wurtzite Al0.67Sc0.33N(0001) capacitor with short-circuited Mo(110) electrodes, 8 cation planes thick, ordered alloy with zigzag chains of the rarer cation, bcc Mo strained to fit the film, single domain, with 1/3 F added for each outermost cation at its top interface, polarized toward the top interface, at the interface that the polarization points away from | r2SCAN+rVV10 (remark: not checked against measurements) | area-normalised count of contacts from film scandium to electrode molybdenum 15.7 per nm² | shortest contact distance between film Sc and electrode Mo atoms 2.75 angstrom | mean separation of film Sc and electrode Mo atoms in contact across the interface 3.29 angstrom